Computed values

glassy In₂O₃, reaction In-O + H2 → In-H + H-O of one molecule with one In-O bond, at one representative 2.24 Å In–O bond, attacked In coordinated by 6 O, leaving O by 4 In at 97°, 99° and 111° to that bond
functional: rev-vdW-DF2 on r2SCAN+rVV10 geometries
remark: barely checked against measurements; a learned potential made the glass; probably about 0.2 eV too low, to judge by coupled cluster on molecules; the search is unsure in glasses with a metal; reducing the cations instead may be far more favourable
energy of the transition state with respect to the separated reactants (free molecule and glass): 1.83 eV
ΔE‡ relative to the molecule's lowest minimum beside the bond: 0.42 eV

amorphous organosilicate dielectric (SiCOH) averaging 0.33 methyl groups per silicon atom (simulated as Si₃₀C₁₀O₅₅H₃₀), reaction Si-CH3 + HBr → Si-Br + CH4 of one molecule with one Si-CH3 bond, attack on Si bonded to 3 O and 1 C, cleaving one typical 1.83 Å bond to C that carries 3 H and 1 Si, at 110°, 111° and 111° to that bond
functional: rev-vdW-DF2 on r2SCAN+rVV10 geometries
remark: barely checked against measurements; the glass is a bond-switching model; probably about 0.2 eV too low, to judge by coupled cluster on molecules
energy of the transition state with respect to the separated reactants (free molecule and glass): 1.80 eV
ΔE‡ relative to the molecule's lowest minimum beside the bond: 1.89 eV

glassy LaAlO₃, reaction Al-O + H2O → Al-OH + H-O of one molecule with one Al-O bond, scission of one typical 1.78 Å bond, first shell of attacked Al: 4 O, of departing O: 2 Al + 1 La, O-centered angles involving this bond 114° and 122°
functional: rev-vdW-DF2 on r2SCAN+rVV10 geometries
remark: barely checked against measurements; a learned potential made the glass; probably about 0.2 eV too low, to judge by coupled cluster on molecules; the search is unsure in glasses with a metal
energy of the transition state with respect to the separated reactants (free molecule and glass): 1.23 eV

(111) surface of germanium with one Cl atop every top-layer Ge atom, etch step (*Ge)3GeCl + Cl(g) → (*Ge)2GeCl2 + *Ge• (Cl• breaking the Ge-Ge back bond), simulation cell with a 1.25 nm² cross-section parallel to the surface
functional: rev-vdW-DF2//r2SCAN+rVV10
remark: r2SCAN+rVV10 missed its lab check on barriers; a barrierless path may exist; a lower path may exist; its electronic state is in doubt; semilocal DFT tends to lower or remove radicals' barriers; the saddle may be that of another motion; without the halogen atom's spin-orbit coupling
saddle-point energy relative to the separated reactants: -0.37 eV

Si(100) 2×1 with both atoms of every dimer bearing one Cl, etch step (*Si)2SnCl2 + Cl(g) → (*Si)SnCl3 + *Si• (Cl• breaking the Sn-Si back bond, from the Sn side; once the site has reacted with 1 Cl2; Sn in place of the reacting Si atom), simulation cell with a 1.18 nm² cross-section parallel to the surface
functional: HSE06-D3(BJ)//r2SCAN+rVV10
remark: this method missed its lab check on barriers; a structure isn't fully relaxed; includes the strain of a crowded layer; its electronic state is in doubt; semilocal DFT tends to lower or remove radicals' barriers; without the halogen atom's spin-orbit coupling
saddle-point energy relative to the separated reactants: -0.23 eV

borosilicate glass with an atomic ratio B:Si = 4:15 (modeled as Si₃₀B₈O₇₂), reaction Si-O + HCl → Si-Cl + H-O of one molecule with one Si-O bond, attack at the Si of one SiO4 unit, 1.62 Å bond taken as typical, leaving O shared by 2 Si with a bridging angle of 151°
functional: PBE0-D3(BJ) on r2SCAN+rVV10 geometries
remark: barely checked against measurements; the glass is a bond-switching model; probably about 0.2 eV too low, to judge by coupled cluster on molecules
energy of the transition state with respect to the separated reactants (free molecule and glass): 1.56 eV
ΔE‡ relative to the molecule's lowest minimum beside the bond: 2.02 eV

amorphous GeSe, reaction Ge-Se + HCl → Ge-Cl + H-Se of one molecule with one Ge-Se bond, at one 2.4 Å bond picked as typical, with the attacked Ge bonded to 2 Se and 2 Ge, and the leaving Se to 2 Ge at an angle of 96° to the bond
functional: r2SCAN+rVV10
remark: barely checked against measurements; a learned potential made the glass; other bonds change too; probably about 0.2 eV too low, to judge by coupled cluster on molecules; the highest of 2 saddles; the attacked bond doesn't fully break
energy of the transition state with respect to the separated reactants (free molecule and glass): 1.21 eV
ΔE‡ relative to the molecule's lowest minimum beside the bond: 1.16 eV

a-SiO₂ (normal density, bond-switching model), reaction Si-O + HBr → Si-Br + H-O of one molecule with one Si-O bond, attack at the Si of one SiO4 unit, 1.6 Å bond taken as typical, leaving O shared by 2 Si with a bridging angle of 155°
functional: rev-vdW-DF2 on r2SCAN+rVV10 geometries
remark: barely checked against measurements; the glass is a bond-switching model; probably about 0.2 eV too low, to judge by coupled cluster on molecules; the attacked bond doesn't fully break
energy of the transition state with respect to the separated reactants (free molecule and glass): 1.91 eV
ΔE‡ relative to the molecule's lowest minimum beside the bond: 1.36 eV

glassy ZrSiO₄, reaction Si-O + H2 → Si-H + H-O of one molecule with one Si-O bond, 3 typical bonds, averaged
functional: rev-vdW-DF2 on r2SCAN+rVV10 geometries
remark: barely checked against measurements; a learned potential made the glass; probably about 0.2 eV too low, to judge by coupled cluster on molecules; the search is unsure in glasses with a metal; at some sites the attacked bond doesn't fully break
energy of the transition state with respect to the separated reactants (free molecule and glass): 2.37 eV

amorphous La2Hf2O7, reaction La-O + NH3 → La-NH2 + H-O of one molecule with one La-O bond, lowest found in a search over such bonds
functional: r2SCAN on r2SCAN+rVV10 geometries
remark: barely checked against measurements; a learned potential made the glass; probably about 0.2 eV too low, to judge by coupled cluster on molecules; the search is unsure in glasses with a metal; the energy may include a settling of the glass
energy of the transition state with respect to the separated reactants (free molecule and glass): 0.37 eV

β-Si₃N₄(0001) (NH₂: 6.0 nm⁻², NH: 6.0 nm⁻²), etch step (*N)2(*NH)SiH + HCl(g) → (*N)2(*NH)SiCl + H2(g) (HCl replacing H), computational cell spanning 1.50 nm² in the surface plane
functional: RPBE//r2SCAN+rVV10
remark: r2SCAN+rVV10 missed its lab check on barriers; a higher saddle may lie on the way
saddle-point energy relative to the separated-reactant asymptote: 1.29 eV
E_a,rev (from adsorbed products): 1.93 eV

a-SiC:H with 42 at.% H (modeled as Si₄₀C₄₄H₆₀), reaction Si-Si + HBr → Si-Br + H-Si of one molecule with one Si-Si bond, one representative bond, r = 2.31 Å, attacked atom Si (neighbors H ×1, C ×2, Si ×1), leaving atom Si (neighbors C ×2, Si ×2, angles to the bond 103°/113°/114°)
functional: r2SCAN+rVV10
remark: barely checked against measurements; the glass is a bond-switching model; other bonds change too; probably about 0.2 eV too low, to judge by coupled cluster on molecules; the highest of 2 saddles
energy of the transition state with respect to the separated reactants (free molecule and glass): 1.75 eV
ΔE‡ relative to the molecule's lowest minimum beside the bond: 1.38 eV

glassy Nb₂O₅, reaction Nb-O + H2S → Nb-SH + H-O of one molecule with one Nb-O bond, one site picked for a low-lying product, d(Nb–O) = 1.83 Å, ∠Nb–O–Nb = 109°, attacked Nb bound to 5 O, leaving O to 2 Nb
functional: r2SCAN+rVV10
remark: barely checked against measurements; a learned potential made the glass; probably about 0.2 eV too low, to judge by coupled cluster on molecules; the search is unsure in glasses with a metal; the attacked bond doesn't fully break
energy of the transition state with respect to the separated reactants (free molecule and glass): 0.21 eV
ΔE‡ relative to the molecule's lowest minimum beside the bond: 0.46 eV

amorphous InGaZnO4, reaction Zn-O + H2 → Zn-H + H-O of one molecule with one Zn-O bond, at one 1.99 Å bond picked as typical, with the attacked Zn bonded to 4 O, and the leaving O to 3 Zn and 1 In at angles of 107°, 108° and 126° to the bond
functional: rev-vdW-DF2 on r2SCAN+rVV10 geometries
remark: barely checked against measurements; a learned potential made the glass; other bonds change too; probably about 0.2 eV too low, to judge by coupled cluster on molecules; the search is unsure in glasses with a metal; reducing the cations instead may be far more favourable
energy of the transition state with respect to the separated reactants (free molecule and glass): 1.60 eV
ΔE‡ relative to the molecule's lowest minimum beside the bond: 0.74 eV

glassy CaMgSi₂O₆, reaction Ca-O + H2 → Ca-H + H-O of one molecule with one Ca-O bond, min. found across such bonds
functional: r2SCAN+rVV10
remark: barely checked against measurements; a learned potential made the glass; probably about 0.2 eV too low, to judge by coupled cluster on molecules; the search is unsure in glasses with a metal; the attacked bond doesn't fully break
energy of the transition state with respect to the separated reactants (free molecule and glass): 0.88 eV

a-ZrO2, reaction Zr-O + CH3OH → Zr-OCH3 + H-O of one molecule with one Zr-O bond, at one 2.02 Å bond picked for a low transition state, with the attacked Zr bonded to 6 O, and the leaving O to 3 Zr at angles of 130° and 132° to the bond
functional: rev-vdW-DF2 on r2SCAN+rVV10 geometries
remark: barely checked against measurements; a learned potential made the glass; other bonds change too; probably about 0.2 eV too low, to judge by coupled cluster on molecules; the search is unsure in glasses with a metal; the attacked bond doesn't fully break
energy of the transition state with respect to the separated reactants (free molecule and glass): 1.24 eV
ΔE‡ relative to the molecule's lowest minimum beside the bond: 0.74 eV